At the r2SCAN meta-GGA level, CuBiOSe (P4/nmm, no. 129) shows a rms displacement at 298 K (Bi, c) of 0.100 Å, a rms displacement at 298 K (Bi, perpendicular to c) of 0.100 Å, a rms displacement at 298 K (Cu, c) of 0.133 Å, a rms displacement at 298 K (Cu, perpendicular to c) of 0.150 Å, a rms displacement at 298 K (O, c) of 0.100 Å and a rms displacement at 298 K (O, perpendicular to c) of 0.087 Å.
According to r2SCAN + SOC, conduction-band electrons in Sn2ZnF6 (P2_1/c, no. 14) has a Seebeck coefficient at 900 K (doping 1e+18 per cm³) of -732 μV/K, a Seebeck coefficient at 900 K (doping 1e+19 per cm³) of -534 μV/K, a Seebeck coefficient at 900 K (doping 1e+20 per cm³) of -337 μV/K and a Seebeck coefficient at 900 K (doping 1e+21 per cm³) of -149 μV/K.
At the r2SCAN+rVV10 level, γ-InSe (temperature: 300 K) shows a cubic forces at classical thermal displacements percent of harmonic of 19, a four phonon percent of heat carrying phonons scattering of 15 and a tunnelling percent of conductivity of 0.00.
According to r2SCAN+rVV10 and r2SCAN, MoK2O2S2 (C2/c, no. 15) has an electron Frohlich coupling of 3.86, an electron polaron binding of 123 meV and a mean longitudinal polar phonon of 30 meV.